A15 Nb3Sb, 4 GPa by PET-OMAD-S (machine-learned potential) => incompressibility 183 GPa
Co4Ni6CuAg (I4/mmm, #139) by GGA-PBEsol => incompressibility 211 GPa